Computed values

1. bilayer of GaSe-type GaInS2 (S-In-Ga-S from the bottom) on ZrS2 with its upper layer shifted 7/12 of the cell's long diagonal from AbC CbbC stacking, sites lettered from the bottom, anions in capitals, strained to a common lattice, AbC AccA is at 1/3: r²SCAN+rVV10 (remark: not checked against measurements) energy relative to AbC AccA stacking 17.59 meV per unit cell, d_int (distance between the layers' facing atomic planes) 3.156 Å, out-of-plane potential difference (top minus bottom, in vacuum) 411.5 mV
2. bilayer of GaSe-type Ga2SSe (Se-Ga-Ga-S from the bottom) on PtSe2 in AbC BaaB stacking, sites lettered from the bottom, anions in capitals, strained to a common lattice: r²SCAN+rVV10 (remark: not checked against measurements) energy relative to AbC AccA stacking -3.49 meV per unit cell, d_int (distance between the layers' facing atomic planes) 3.204 Å, out-of-plane potential difference (top minus bottom, in vacuum) -111.9 mV, rigid-layer shear (C) mode frequency 14.5 1/cm, rigid-layer LBM frequency 25.5 1/cm, interlayer charge transfer (electrons moved from the lower to the upper layer) -2.76 ×10¹² cm⁻²